Calculated properties

When tetragonal FeIr₆Pt (P4/mmm) is calculated with TM, the near-Fermi-level density of states (DOS, window half-width ≈ 0.4 eV) is 1.105 states/eV per atom, the spin polarization near the Fermi level is 18.32 % and the largest local magnetic moment (spin contribution) is 2.542 μ_B. When tetragonal SnTiZr₂ (P4/mmm) is calculated with r2SCAN meta-GGA, the near-Fermi-level density of states (DOS, window half-width ≈ 0.4 eV) is 1.195 states/eV per atom. When arsenic at the silicon position (AsSi) in cubic GaMo₆Si (Pm3̄) (1 in 4) is calculated with N12, the near-Fermi-level density of states (DOS, window half-width ≈ 0.4 eV) is 0.496 states/eV per atom. We ran DFT (PBEsol) on tetragonal Pd₈Sc₂Te (P4/mmm) and found that its near-Fermi-level density of states (DOS, window half-width ≈ 0.4 eV) is 0.295 states/eV per atom.